r²SCAN-D4//ωB97X-D3(BJ) run on gaseous C2H⁺, triplet, cation of: ethynyl radical (remark: the singlet is spin-contaminated, so the true gap is probably about twice this) finished: singlet–triplet electronic energy gap (ES − ET) = 0.55 eV